Computed values

r2SCAN+rVV10 run on cubic GaN(110)/cubic BN(110) interface finished: ideal work of separation (W_sep) = 1.08 J/m², minimum atom–atom distance between film and substrate = 1.45 angstrom, potential step due to the interface dipole = -1.95 eV
r2SCAN+rVV10 run on rhombohedral Al2O3(0001)/PtS(112) interface, fit 2 finished: ideal work of separation (W_sep) = 1.16 J/m², minimum atom–atom distance between film and substrate = 2.27 angstrom, potential step due to the interface dipole = -0.161 eV
r2SCAN+rVV10 run on Pm-3m RuAl(111) on Fm-3m KI(100), fit 2 (remark: this method failed a lab check: work of separation) finished: ideal work of separation (W_sep) = 0.757 J/m²
r2SCAN+rVV10 run on CaTiO3(100)/cubic ZnS(110) interface finished: ideal work of separation (W_sep) = 1.11 J/m², minimum atom–atom distance between film and substrate = 2.01 angstrom, potential step due to the interface dipole = -1.50 eV
r2SCAN+rVV10 run on Fd-3m NdPt2(110) on F-43m ZnS(110) (remark: this method failed a lab check: work of separation) finished: ideal work of separation (W_sep) = 1.52 J/m²
r2SCAN+rVV10 run on Fm-3m CaF2(111) on Fm-3m CeO2(111) finished: ideal work of separation (W_sep) = 1.42 J/m², minimum atom–atom distance between film and substrate = 2.41 angstrom, potential step due to the interface dipole = -0.0346 eV
r2SCAN+rVV10 run on LiOH(001)/BeTe(100) interface finished: ideal work of separation (W_sep) = 0.662 J/m², minimum atom–atom distance between film and substrate = 1.63 angstrom, potential step due to the interface dipole = -3.59 eV
r2SCAN+rVV10 run on Cu(110)/TbMg(110) interface, fit 2 finished: ideal work of separation (W_sep) = 2.81 J/m², minimum atom–atom distance between film and substrate = 2.49 angstrom, ΔΦ (Cu relative to TbMg) = 0.808 eV
r2SCAN+rVV10 run on I4/mcm CsN3(100) on P41212 TeO2(110) finished: ideal work of separation (W_sep) = 0.444 J/m², minimum atom–atom distance between film and substrate = 2.75 angstrom, potential step due to the interface dipole = -0.188 eV
r2SCAN+rVV10 run on LiF(100)/cubic CdSe(110) interface, fit 2 finished: ideal work of separation (W_sep) = 0.180 J/m², minimum atom–atom distance between film and substrate = 2.47 angstrom, potential step due to the interface dipole = -0.711 eV
r2SCAN+rVV10 run on Ti(0001)/SrO(100) interface (remark: this method failed a lab check: work of separation) finished: ideal work of separation (W_sep) = 1.43 J/m²
r2SCAN+rVV10 run on Pt2Si(101)/cubic ZrO2(110) interface (remark: this method failed a lab check: work of separation) finished: ideal work of separation (W_sep) = 0.980 J/m²
r2SCAN+rVV10 run on I4/m Nb21S8(110) on P-3m1 CaI2(0001) (remark: this method failed a lab check: work of separation) finished: ideal work of separation (W_sep) = 0.258 J/m²
r2SCAN+rVV10 run on TaN(11-20) [P-6m2]/hexagonal GaN(11-20) interface (remark: this method failed a lab check: work of separation) finished: ideal work of separation (W_sep) = 2.79 J/m²
r2SCAN+rVV10 run on P-1 HfZrO4(101) [baddeleyite (-101)] on P4/mmm K2PdCl4(201) finished: ideal work of separation (W_sep) = 0.326 J/m², minimum atom–atom distance between film and substrate = 2.59 angstrom, potential step due to the interface dipole = 0.443 eV
r2SCAN+rVV10 run on Fm-3m CaO(100) on Cmce P(010) finished: ideal work of separation (W_sep) = 0.443 J/m², minimum atom–atom distance between film and substrate = 3.23 angstrom, potential step due to the interface dipole = -0.570 eV